Computed values

formula, system, functional, result
β-Si3N4, "substitutional Ge impurity at the Si site complexed with a vacancy on the N sublattice, charge -2, spin 1/2, on the N site with 3 Si at a mean 1.74 Å, about Cs symmetry, nucleus: N with 2 Si at 1.66 to 1.67 Å and 1 Ge at 2.15 Å, 2.15 Å from the atom with the most spin, mean of 2 alike", HSE06, isotropic ¹⁴N hyperfine coupling a 38.4 MHz; axial ¹⁴N hyperfine coupling b (A∥ = a + 2b) 3.95 MHz; quadrupole coupling eQVzz/h of ¹⁴N -1.70 MHz; field-gradient asymmetry η 0.10; net spin on the atom (in its Voronoi cell) 0.092 electrons; net s spin on the atom (in its PAW sphere) 0.013 electrons
wurtzite GaN, "gallium–nitrogen divacancy, charge -1, spin 1/2, about C1 symmetry, nucleus: N with 4 Ga at 1.94 to 1.96 Å, 2.97 Å from the atom with the most spin", PBEsol on HSE06 geometries, isotropic ¹⁴N hyperfine coupling a 2.71 MHz; axial ¹⁴N hyperfine coupling b (A∥ = a + 2b) 2.11 MHz; quadrupole coupling eQVzz/h of ¹⁴N 0.08 MHz; net spin on the atom (in its Voronoi cell) 0.039 electrons
wurtzite AlN, "Al antisite on the N site, charge 0, spin 1, about C3v symmetry, nucleus: N with 4 Al at 1.86 to 1.92 Å, 3.4 Å from the atom with the most spin, mean of 3 alike", DD-PBE0 on HSE06 geometries, isotropic ¹⁴N hyperfine coupling a 1.88 MHz; axial ¹⁴N hyperfine coupling b (A∥ = a + 2b) 0.55 MHz; quadrupole coupling eQVzz/h of ¹⁴N -0.51 MHz; net spin on the atom (in its Voronoi cell) 0.019 electrons